Calculated properties

Compound  Space group  System  Method  Remark  Result
orthorhombic InSn  Cmme, no. 67  0.5 GPa  GGA-PBE  -  maximum first-shell bond length around indium 3.502 angstrom; volume change -1.258 %
monoclinic Ge2IrNi3Si2  Pm, no. 6  under biaxial strain of +2% in the (001) plane  GGA-PBE  -  density of states N(E) averaged over approximately EF ± 0.2 eV 0.320 states/eV per atom; strain energy 8.141 meV/atom; mean in-plane stress (negative in compression) 4.481 GPa
tetragonal Au2HgSiTe4  I-42m, no. 121  -  GGA-PBEsol  -  K0 55 GPa
monoclinic CoLiO8Re2  C2/c, no. 15  -  PBE+U  -  average volume per atom 11.6 Å3/atom
monoclinic C3HfN3Ti5  Pm, no. 6  applied [001]–[010] shear of +4.5%  PET-OMat-S (machine-learned potential)  -  strain energy 11.59 meV/atom; shear component of the stress tensor 8.051 GPa
trigonal Co6Ga2GeMn3  P-3m1, no. 164  -3% strain applied along the [11-20] axis  GGA-PBE  doubtful  magnetization M 1.09 Bohr magnetons per atom
monoclinic HfN4TiZr2  C2/m, no. 12  -  r²SCAN  -  shortest Hf–neighbor distance in the first coordination shell 2.211 angstrom; maximum first-shell bond length around hafnium 2.216 angstrom
monoclinic MnO8SnTa2  C2/m, no. 12  under biaxial strain of +0.8% in the (100) plane  PET-OMat-S (machine-learned potential)  -  average volume per atom 15.2 Å3/atom
tetragonal O7Pb3Zr2  I4/mmm, no. 139  6 GPa  HSE06  -  calculated bandgap 3.03 eV
monoclinic CoGe4Ni2Pd  Pm, no. 6  -  optB86b-vdW  doubtful: it includes the strain energy of another functional's geometry  formation energy from the elements -0.32 eV atom⁻¹
monoclinic Ga4NiZn  C2/m, no. 12  -  WC  -  calculated bandgap 0.00 eV
orthorhombic Mg2O4Zr  Imma, no. 74  +2% strain applied along the [010] axis  GGA-PBEsol  -  strain energy 3.437 meV/atom; σ (uniaxial, tension positive) 4.792 GPa
orthorhombic AlGaTi2  Pmm2, no. 25  +3% strain applied along the [100] axis  WC  -  density of states N(E) averaged over approximately EF ± 0.4 eV 0.777 states/eV per atom
KAgO  P63/mmc  -  GGA-PBEsol  -  formation energy from the elements -0.49 eV atom⁻¹
CdZnSn2O6  R3  -  r²SCAN  -  calculated smallest direct gap 1.971 eV
orthorhombic InO6Pb2V  Amm2, no. 38  -  LAK  -  calculated smallest direct gap 2.818 eV
tetragonal B2Ga2InP5  I-4m2, no. 119  under biaxial strain of -1% in the (001) plane  GGA-PBEsol  -  ε⊥ (normal to the (001) plane) 0.720 %
tetragonal Ge2Pt  I4/mmm, no. 139  -  rSCAN  doubtful: it includes the strain energy of another functional's geometry  formation energy from the elements 0.14 eV atom⁻¹
monoclinic Si3Sn2  Cm, no. 8  under biaxial strain of +1% in the (001) plane  GGA-PBEsol  -  strain energy 1.854 meV/atom; mean in-plane stress (negative in compression) 1.160 GPa
monoclinic Ge3N8Si3  Cc, no. 9  under biaxial strain of +1% in the (100) plane  GGA-PBE  doubtful  reciprocal of the direction-averaged inverse hole effective mass 1.563 mₑ
tetragonal N2NbTi  P4/mmm, no. 123  -  MS2  -  density of states N(E) averaged over approximately EF ± 0.2 eV 0.433 states/eV per atom; mean Fermi velocity ⟨vF⟩ 8.156 10⁵ m/s
Cd5S2SeTe2  R3m  -1% biaxial strain in the (0001) plane  GGA-PBEsol  -  strain energy 1.767 meV/atom; mean in-plane stress (negative in compression) -0.821 GPa
orthorhombic O6Pb2TiZr  Pmm2, no. 25  under biaxial strain of +1% in the (001) plane  SCAN  doubtful  effective mass of electrons 0.50 mₑ
monoclinic Ga2Ge2Pd3Pt  Pm, no. 6  -  SevenNet-l3i5 (machine-learned potential)  without LO-TO splitting  highest phonon wavenumber at q = 0 (without LO–TO splitting) 202 1/cm
hexagonal BLaPt3  P6/mmm, no. 191  under biaxial strain of -1.6% in the (0001) plane  GGA-PBE  -  calculated bandgap 0.00 eV
orthorhombic BiI2S2Sb  Pmn21, no. 31  +0.5% strain applied along the [100] axis  HSE06+D3(BJ)  -  calculated smallest direct gap 2.351 eV
Co5O8  F-43m  -  GGA-PBEsol  -  largest local spin magnetic moment μ_spin 2.494 μB
CdHfO3  Pnma  -  PBE0  -  calculated bandgap 4.92 eV
monoclinic CuGaO4Si  Cc, no. 9  -  GGA-PBE  -  average volume per atom 11.8 Å3/atom
tetragonal O6Pb2SnTi  I4mm, no. 107  -  LDA  -  effective mass of electrons 0.31 mₑ
rhombohedral Co3Cr  R-3m, no. 166  -  BLYP  -  magnetization M 0.96 Bohr magnetons per atom
Hf2Se6Ti  -  atomically thin sheet, -1% in-plane uniaxial strain perpendicular to the shortest lattice vector  GGA-PBEsol  -  mean NN distance 2.580 angstrom; thickness excluding van der Waals radii 3.143 angstrom; shortest Se–neighbor distance in the first coordination shell 2.562 angstrom; maximum first-shell bond length around selenium 2.644 angstrom; in-plane lateral strain 0.197 %